Calculated properties

Calculations on gaseous Zr(NH2)2(NMe2)2⁻ (doublet, anion of: diamidobis(dimethylamido)zirconium) with ωB97X-D3(BJ) (remark: more diffuse functions might bind the anion more; the ion is at best metastable) yield a Hirshfeld charge on the Zr atom of 0.45 e, a Hirshfeld charge on each amido ligand of -0.34 e, a Hirshfeld charge on each dimethylamido ligand of -0.39 e, a Hirshfeld spin population on the Zr atom of 0.76, a Hirshfeld spin population on each amido ligand of 0.05 and a Hirshfeld spin population on each dimethylamido ligand of 0.07. With PBEsol, we obtain for the band of the Ge-O stretch of O bonded to Ge and Hf (mixed with the Hf-O stretch of O bonded to Ge and Hf; the higher in wavenumber of 2 such; one mode per cell) at the reacting site after the step O-H* + Hf(NMe2)4 → O-Hf(NMe2)3* + HNMe2 on Ge(100)-(2×1) surface made up of H–Ge–Ge–OH dimers with all OH groups on one side of the row (1.3 nm² per periodic cell) (remark: not checked against measurements; the product may have lower forms) an infrared intensity (per cell, field normal to the surface) of 230 km/mol. With PBE0-D3(BJ)//ωB97X-D3(BJ), we obtain for the gas-phase dissociative ionization e⁻ + SnMe3(SiMe3) → SnMe3 + SiMe3⁺ + 2 e⁻ (remark: not checked against measurements) a thermochemical threshold energy at 0 K of 9.10 eV. With RPBE//r²SCAN+rVV10, we obtain for the reaction O-GaMe2* + NH3 → O-GaMe(NH2)* + CH4 (co-reactant's ligand exchange; following O-H* + GaMe3 → O-GaMe2* + CH4; the grafted Ga is bonded to one O and one OH of the surface) on α-cristobalite SiO2(101) with 4.9 single silanols per nm² (1.63 nm² cell) (remark: not checked against measurements) an adsorption energy before reaction (negative if bound) of -0.75 eV, a reaction energy (from the separated reactants to the separated products) of -0.51 eV, a reaction energy (from the separated reactants to the separated products, at the best site found) of -0.73 eV, a reaction energy (from the separated reactants to the adsorbed products, before desorption) of -0.39 eV and a desorption energy of the gaseous product of -0.12 eV.